DFT results

formula	case	functional	calculated band-gap energy [eV]	experimental value
rock-salt LiF	external pressure of 20 GPa	GW (G0W0@PBE)	15.93	LiF (Fm-3m) at ambient pressure: band gap 13.6 eV (direct)